Calculated properties

RPBE at r2SCAN's lattice predicts that interstitial N next to interstitial O in diamond cubic Si (Fd-3m) (charge -1, Cs symmetry, local vibrational mode: the highest of 5, an asymmetric Si-O-Si stretch) has a harmonic wavenumber (64-site cell, one k-point) of 972 cm-1.